compound & case & method & remark & initial-state O 1s binding-energy shift (relative to its element's mean in the defect-free film) [eV] & initial-state O 1s binding-energy shift (relative to the same atom without the defect) [eV] \\
\hline
amorphous ternary oxide containing gallium and zinc in a mole ratio of 1 to 5 & O atom (bonded to 2 Ga and 1 Zn; 3.49 Å from the defect) at an O vacancy (charge +2; the missing O was bonded to 2 Ga and 1 Zn; nearest metals Ga at 2.1 Å, Zn at 2.6 Å, Zn at 3.0 Å, Ga at 3.3 Å and Zn at 3.4 Å) & DFT (r2SCAN) & not checked against measurements; a learned potential made the glass; without the cell's charged background, about 0.2 eV higher per unit of positive charge; with the core hole its sign may differ & 0.07 & 0.06 \\
amorphous ternary oxide containing gallium and zinc in a mole ratio of 5 to 1 & O atom (bonded to 2 Ga and 1 Zn; 3.71 Å from the defect) at interstitial H (charge -1; as H on metal; nearest metals Ga at 1.7 Å, Ga at 1.9 Å, Ga at 2.7 Å, Ga at 3.3 Å and Ga at 3.4 Å) & DFT (r2SCAN) & not checked against measurements; a learned potential made the glass; usually not the lowest form at this charge; without the cell's charged background, about 0.2 eV higher per unit of positive charge; with the core hole its sign may differ & -0.11 & -0.18 \\
amorphous phase of In-Ga-Zn-O with 3:1:1 cation stoichiometry & O atom (neighbours Ga at 1.88 Å (which has 4 O), Zn at 2.14 Å (4 O), In at 2.14 Å (5 O), In at 2.18 Å (6 O); 2.6 Å from the defect) at an O vacancy (charge 0; the missing O was bonded to 2 In and 2 Zn; nearest metals Zn at 1.4 Å, Zn at 1.5 Å, In at 2.4 Å, In at 2.6 Å and Zn at 3.6 Å) & DFT (r2SCAN) & not checked against measurements; a learned potential made the glass; with the core hole its sign may differ & 0.47 & 0.36 \\
amorphous In-Ga-Zn oxide (In:Ga:Zn = 2:3:1) & O atom (bonded to 2 In and 2 Ga; to 1 In and 2 Ga without the defect; 3.63 Å from the defect) at interstitial H (charge -1; as a hydroxyl; nearest metals In at 2.3 Å, Ga at 2.5 Å, Ga at 2.6 Å, Ga at 2.7 Å and Zn at 3.0 Å) & DFT (r2SCAN) & not checked against measurements; a learned potential made the glass; metals trap two of the electrons, and in HSE06 such forms are almost never as stable as charge +1; includes a lasting rearrangement of the glass; without the cell's charged background, about 0.2 eV higher per unit of positive charge; with the core hole its sign may differ & -0.03 & 0.03 \\